DFT results

Crystal  Case  Method  Remark  Result
ZrO2(-111) (monoclinic, hydroxylated, bridging OH at 4.5 nm⁻²)  S atom (in C2H5S; bonded to C, and to Zr of the surface; accepting 2 H bonds from O) of reacted EtSH (split into C2H5S (on Zr) and H (on O)), coverage 0.75 per nm²  r²SCAN+rVV10  other products may be lower  S–C bond length 1.83 Å; length of the S-Zr bond to the substrate 2.61 Å; shortest H···acceptor distance among hydrogen bonds accepted from O 2.14 Å; height along the surface normal, measured from the adsorbate-free slab's topmost heavy atom 0.9 Å
clean NiAl(110)  S atom (bonded to 2 C, and to Ni of the surface) of intact adsorbed thiophene, coverage 1.08 per nm²  r²SCAN+rVV10  -  S–C bond length 1.83 Å; length of the S-Ni bond to the substrate 2.20 Å; height along the surface normal, measured from the adsorbate-free slab's topmost heavy atom 2.0 Å
hydroxylated hexagonal La2O3(0001), with 10.0 OH per nm²  S atom (in C2H5S; bonded to C, and to La of the surface; accepting 4 H bonds from O) of reacted EtSH (split into C2H5S (on La) and H (on O)), coverage 0.83 per nm²  r²SCAN+rVV10  one of several forms of this termination; the surface is metastable, as it has a lower form; other products may be lower  S–C bond length 1.83 Å; length of the S-La bond to the substrate 3.19 Å; shortest H···acceptor distance among hydrogen bonds accepted from O 2.09 Å; height along the surface normal, measured from the adsorbate-free slab's topmost heavy atom 1.5 Å
surface-hydroxylated bixbyite-structured In2O3(111) bearing 3.4 bridge-bonded OH per nm²  S atom (in C2H5S; bonded to C, and to 2 In of the surface) of the adsorbed product of the step OH* + EtSH → SEt* + H2O, coverage 0.56 per nm²  r²SCAN+rVV10  the product may have lower forms  S–C bond length 1.84 Å; minimum adsorbate–substrate bond length d(S–In) 2.66 Å; length of the longest bond from sulfur to surface indium 2.69 Å; height along the surface normal, measured from the adsorbate-free slab's topmost heavy atom 0.5 Å